According to r2SCAN meta-GGA, NiMgN (space group #123) (remark: doubtful: the average over energy may be far from the value at the Fermi level itself, and can even change the other way) has a density of states within about 0.2 eV of the Fermi level of 0.650 states/eV per atom. According to MS-B86bl, In$_{2}$Sr$_{6}$O (space group #225) (+1% uniaxial strain along [111]) has a density of states within about 0.2 eV of the Fermi level of 1.149 states/eV per atom. At the DFT-LDA level, A15 AuV$_{3}$ (+2% uniaxial strain along [110]) shows a density of states within about 0.2 eV of the Fermi level of 1.794 states/eV per atom. At the DFT-LDA level, CoV$_{4}$Nb (space group #216) shows a density of states within about 0.2 eV of the Fermi level of 1.377 states/eV per atom, a spin polarisation near the Fermi level of 2.30 % and a largest spin moment on one atom of 0.554 μB. According to rev-vdW-DF2, Cu$_{3}$V (space group #123) has a density of states within about 0.2 eV of the Fermi level of 0.737 states/eV per atom and a mean Fermi velocity of 3.635 10⁵ m/s. At the DFT-LDA level, tantalum(IV) selenide (space group #166) (+0.8% uniaxial strain along [1-100]) shows a density of states within about 0.2 eV of the Fermi level of 0.577 states/eV per atom and a mean Fermi velocity of 4.694 10⁵ m/s. According to rev-vdW-DF2, V$_{5}$Hf (space group #65) has a density of states within about 0.2 eV of the Fermi level of 1.720 states/eV per atom. At the HSE06 hybrid DFT level, W2Ru7Ni (space group P3m1) shows a density of states within about 0.2 eV of the Fermi level of 0.666 states/eV per atom. According to rSCAN, RuNiAl$_{3}$ (space group #156) has a density of states within about 0.2 eV of the Fermi level of 0.597 states/eV per atom. At the vdW-DF3-opt1 level, Cu$_{2}$AgPt (space group #10) shows a density of states within about 0.2 eV of the Fermi level of 0.337 states/eV per atom and a mean Fermi velocity of 7.397 10⁵ m/s. According to DFT (PBEsol), PdS (space group P63/mmc) has a density of states within about 0.2 eV of the Fermi level of 0.499 states/eV per atom. According to HSE06 hybrid DFT, PdSe (space group R-3m) has a density of states within about 0.2 eV of the Fermi level of 0.433 states/eV per atom and a mean Fermi velocity of 8.030 10⁵ m/s. According to r²SCAN+rVV10, PdCo$_{2}$Si$_{2}$ (space group #127) has a density of states within about 0.2 eV of the Fermi level of 0.517 states/eV per atom. At the DFT-LDA level, BiNiNO (space group #129) (at 3 GPa) shows a density of states within about 0.2 eV of the Fermi level of 0.264 states/eV per atom. According to DFT (PBEsol), TaAu (space group Cmme) has a density of states within about 0.2 eV of the Fermi level of 0.712 states/eV per atom, a mean Fermi velocity of 4.783 10⁵ m/s, a shear modulus (Hill average) of 28.53 GPa, a Young's modulus (Hill average) of 81.70 GPa, a Poisson's ratio (Hill average) of 0.432 and a longitudinal speed of sound in a polycrystal of 3.610 km/s. At the AM05 level, TcCuF6 (space group R-3) (+0.75% biaxial strain in the (0001) plane) (remark: doubtful: the average over energy may be far from the value at the Fermi level itself, and can even change the other way) shows a density of states within about 0.2 eV of the Fermi level of 1.513 states/eV per atom. At the DFT (PBEsol) level, AlCuOTe (space group #129) shows a density of states within about 0.2 eV of the Fermi level of 0.410 states/eV per atom. According to vdW-DF-cx, fcc Ir (space group Fm-3m) has a density of states within about 0.2 eV of the Fermi level of 0.920 states/eV per atom, a mean Fermi velocity of 7.882 10⁵ m/s, a shear modulus (Hill average) of 238.2 GPa, a Young's modulus (Hill average) of 591.7 GPa, an elastic constant C11 of 631.1 GPa and an elastic constant C12 of 257.8 GPa. When it is measured, the shear modulus is 217 GPa, the Young's modulus is 510 GPa (298 K, annealed), the C11 is 580 GPa (single crystal, 300 K) and the C12 is 242 GPa (fcc, 298 K). According to TM, VTa$_{3}$C$_{4}$ (space group #221) has a density of states within about 0.2 eV of the Fermi level of 0.435 states/eV per atom. At the r2SCAN meta-GGA level, LaMn2 (space group Fd-3m) (on the lattice of LaAl2) shows a density of states within about 0.2 eV of the Fermi level of 1.356 states/eV per atom, a spin polarisation near the Fermi level of -39.66 %, an elastic constant C11 of 23.42 GPa, an elastic constant C12 of -4.79 GPa, an elastic constant C44 of -10.24 GPa and a largest spin moment on one atom of 3.914 μB. According to r2SCAN meta-GGA, Ni$_{2}$CoW$_{2}$Si$_{4}$ (space group #156) has a density of states within about 0.2 eV of the Fermi level of 0.289 states/eV per atom. At the r2SCAN meta-GGA level, Ni$_{3}$PtCo$_{2}$ (space group #156) shows a density of states within about 0.2 eV of the Fermi level of 1.094 states/eV per atom, a spin polarisation near the Fermi level of -74.58 % and a largest spin moment on one atom of 2.083 μB. At the r2SCAN meta-GGA level, TaBiPb$_{2}$O$_{6}$ (space group #123) (at 6 GPa) shows a density of states within about 0.2 eV of the Fermi level of 0.189 states/eV per atom. According to DFT-LDA, Y$_{3}$Mg$_{2}$ (space group #123) has a density of states within about 0.2 eV of the Fermi level of 1.245 states/eV per atom.